According to DFT (r2SCAN), manganese germanide (Mn2Ge) (P-62m) has a CIE 1976 lightness of 79, a CIELAB a* (+ red, − green) of 2, a CIE b* of 5 and a chroma C* of 6.
At the DFT (r2SCAN) level, La2Pt4ZnSi3 (P-4m2) shows a CIE 1976 lightness of 73, a CIELAB a* (+ red, − green) of 0.00, a CIE b* of 3 and a chroma C* of 3.